Simulation summary

Calculations on a F interstitial defect neighboring an O interstitial defect in diamond cubic Si (charge -1, Cs symmetry, local vibrational mode: the 2nd highest of 2) with DFT (r2SCAN) yield a harmonic wavenumber of 668 cm-1, a harmonic wavenumber (64-site cell, one k-point) of 669 cm-1 and a harmonic wavenumber (¹⁸O in place of ¹⁶O at the defect's O) of 657 cm-1.
Calculations on the reaction H2 → H* + H* (with one H going to the surface's O) on Mo(110) with a (2×1) overlayer of 0.5 ML O in threefold hollow sites (supercell area of 1.12 nm²) with r2SCAN+rVV10 (remark: not checked against measurements) yield a reaction energy (from the separated reactants to the adsorbed products) of -0.32 eV.